rhombohedral Li5Ti3O8 [R-3m, #166]; r2SCAN+U (remark: the magnetic order is undecided); maximum local magnetic moment: 0.24 Bohr magnetons; spontaneous magnetization: 0.00 T; abs((N_↑ − N_↓)/(N_↑ + N_↓)) at EF: 0.0 %; energy advantage of parallel spin alignment over the best alternative arrangement: 0.0 meV per magnetic atom
orthorhombic BaMnCl4 [Cmc2_1, #36]; r2SCAN+U+rVV10; maximum local magnetic moment: 4.42 Bohr magnetons; spontaneous magnetization: 0.00 T; energy advantage of parallel spin alignment over the best alternative arrangement: -24 meV per magnetic atom
MnVO4 [P-421m]; r2SCAN; maximum local magnetic moment: 2.50 Bohr magnetons; spontaneous magnetization: 0.00 T; energy advantage of parallel spin alignment over the best alternative arrangement: -2.7 meV per magnetic atom
orthorhombic KFeCl3 [Pnma, #62]; PBE; maximum local magnetic moment: 3.39 Bohr magnetons; spontaneous magnetization: 0.00 T; energy advantage of parallel spin alignment over the best alternative arrangement: -6 meV per magnetic atom; vs measured: ordered moment 4.1 μB (for Fe, 4.2 K, neutron diffraction)